Calculated properties

We ran r2SCAN+rVV10 on one Kr atom in a-Si₂N₂O (static, min.-energy site, 1 cell, d(center–nearest atom) = 2.63 Å in pristine glass, min. contact d(Kr···O) = 2.82 Å) (remark: a learned potential made the glass) and found that its Bader effective charge of krypton is 0.02 e, its maximum displacement d_max of any glass atom is 0.19 Å and its E_strain (glass) is 0.16 eV.